Calculated properties

Task: estimate the HSE06 hybrid DFT result for the V_Al–Ge_Al complex in wurtzite AlN (charge 0, spin 1, about C1 symmetry, nucleus: Al with 4 N at 1.87 to 1.90 Å, 3.17 Å from the atom with the most spin) (remark: the isotropic part lacks core polarization).
Answer: ²⁷Al isotropic hyperfine coupling constant -14.1 MHz and b(²⁷Al) = (A_∥ − A_iso)/2 0.48 MHz

Task: estimate the DD-PBE0 on HSE06 geometries result for the Hf_Al–Ca_Al complex in α-Al2O3 (No. 167) (charge +2, spin 1, about C1 symmetry, nucleus: Al with 6 O at 1.79 to 2.20 Å, 2.2 Å from the atom with the most spin) (remark: the isotropic part lacks core polarization).
Answer: ²⁷Al isotropic hyperfine coupling constant -12.5 MHz and b(²⁷Al) = (A_∥ − A_iso)/2 0.30 MHz